First-principles data

formula & symmetry & system & functional & result \\
\hline
LuxGd1−xTaO4 (x = 0.125) & P2/c & random solid solution & r²SCAN & mean nearest-neighbor Lu–O bond distance 2.36 Å; mean nearest-neighbor Gd–O bond distance 2.40 Å \\
BaSn0.7Zr0.3(PO4)2 & C2/m & random solid solution & r²SCAN & mean nearest-neighbor Sn–O bond distance 2.04 Å; mean nearest-neighbor Zr–O bond distance 2.08 Å \\
Lu0.65Bi0.35VO4 & I41/a & random alloy & r²SCAN & mean nearest-neighbor Lu–O bond distance 2.33 Å; mean nearest-neighbor Bi–O bond distance 2.43 Å \\
WS1.879Te0.121 & R3m & random alloy & r2SCAN+rVV10 & mean nearest-neighbor W–S bond distance 2.41 Å; mean nearest-neighbor W–Te bond distance 2.70 Å \\
Cd0.896Zn0.104S & P63mc & random alloy & r2SCAN+rVV10 & mean nearest-neighbor Cd–S bond distance 2.53 Å; mean nearest-neighbor Zn–S bond distance 2.35 Å \\
NbxW1−xS2 (x = 0.25) & R3m & random solid solution & r2SCAN+rVV10 & mean nearest-neighbor Nb–S bond distance 2.46 Å; mean nearest-neighbor W–S bond distance 2.41 Å \\
MnPd1−xNix (x = 0.75) & P4/mmm & random solid solution & r²SCAN & mean nearest-neighbor Mn–Pd bond distance 2.63 Å; mean nearest-neighbor Mn–Ni bond distance 2.58 Å; ⟨d_NN(Pd–Pd)⟩ 2.74 Å; mean nearest-neighbor Pd–Ni bond distance 2.69 Å; ⟨d_NN(Ni–Ni)⟩ 2.65 Å \\
Mo0.233V0.767B & Cmcm & random alloy & r²SCAN & mean nearest-neighbor Mo–B bond distance 2.30 Å; mean nearest-neighbor V–B bond distance 2.27 Å \\
Cu3Sb0.5As0.5S4 & I-42m & random alloy & r²SCAN & mean nearest-neighbor Sb–S bond distance 2.42 Å; mean nearest-neighbor As–S bond distance 2.27 Å \\
Ta1.875Ru0.125O5 & C2/c & random alloy & r²SCAN & mean nearest-neighbor Ta–O bond distance 2.00 Å; mean nearest-neighbor Ru–O bond distance 1.96 Å \\
NixMg1−xWO4 (x = 0.5) & P2/c & random solid solution & r2SCAN+U & mean nearest-neighbor Ni–O bond distance 2.07 Å; mean nearest-neighbor Mg–O bond distance 2.09 Å \\
HgxMg1−xS (x = 0.636) & F-43m & random solid solution & r2SCAN+rVV10 & mean nearest-neighbor Hg–S bond distance 2.55 Å; mean nearest-neighbor Mg–S bond distance 2.45 Å \\